When Na$_2$PdO$_2$ [Immm] is calculated with DFT (r2SCAN), the electron effective mass is 1.10 m₀. We ran DFT (r2SCAN) on Bi$_3$(TeO$_6$)(BO$_3$) [P6$_3$] and found that its electron effective mass is 0.62 m₀. We ran DFT (r2SCAN) on double perovskite Sr$_2$HoSbO$_6$ and found that its electron effective mass is 0.43 m₀. When TlBiCu$_2$Cl$_6$ [R$\bar{3}$] is calculated with r²SCAN+rVV10, the electron effective mass is 0.71 m₀. When MgH$_2$P$_2$O$_7$ [C2/c] is calculated with DFT (r2SCAN), the electron effective mass is 0.50 m₀. We ran DFT (r2SCAN) on Ca$_2$BiO$_4$ [Fd$\bar{3}$m] and found that its electron effective mass is 1.00 m₀. When KAlSe$_2$ [C2/c] is calculated with r²SCAN+rVV10, the electron effective mass is 0.28 m₀. We ran r²SCAN+rVV10 on LiGaHfCl$_6$ [P$\bar{3}$1c] and found that its electron effective mass is 1.20 m₀. When Tutton salt Rb$_2$Co(SeO$_4$)$_2$·6H$_2$O is calculated with r²SCAN+U, the electron effective mass is 0.63 m₀. We ran DFT (r2SCAN) on NaTbSiS$_4$ [P2$_1$/m] and found that its electron effective mass is 1.00 m₀. We ran DFT (r2SCAN) on Ce2US6 [Immm] and found that its electron effective mass is 15.00 m₀. When La$_3$ONTe$_2$ [Pnma] is calculated with r²SCAN+rVV10, the electron effective mass is 0.95 m₀.